DFT results

1. a-InGaZnO₄, O atom (bonded to 2 In, 1 Ga and 1 Zn; 2.93 Å from the defect) at an O vacancy holding one H (charge -1; as H on metal; the missing O was bonded to 1 In, 1 Ga and 1 Zn; nearest metals Zn at 2.0 Å, In at 2.1 Å, Ga at 2.2 Å, Ga at 2.6 Å and Ga at 2.9 Å): DFT-r2SCAN (remark: not checked against measurements; a learned potential made the glass; it may ionize in a larger cell; metals trap two of the electrons, and in HSE06 such forms are almost never as stable as charge +1; without the cell's charged background, about 0.2 eV higher per unit of positive charge; with the core hole its sign may differ) O 1s BE shift (initial state only) vs. mean O BE of the defect-free film -0.27 eV, initial-state O 1s core-level binding energy shift relative to the same atom in the defect-free structure 0.04 eV